First-principles data

With PBEsol on HSE06 geometries, we obtain for a defect pair of a silicon dopant on an aluminum site and a hafnium dopant on an aluminum site in aluminum nitride (AlN) (charge -1, spin 1/2, about Cs symmetry, nucleus: N with 1 Si at 1.87 Å and 3 Al at 1.90 to 1.92 Å, 3.95 Å from the atom with the most spin, mean of 2 alike) an a_iso(¹⁴N) of 12.4 MHz, a ¹⁴N anisotropic hyperfine constant b (A∥ = a + 2b) of 1.08 MHz, a ¹⁴N NQCC of 0.97 MHz and a net spin within the atom's Voronoi cell of 0.026 electrons.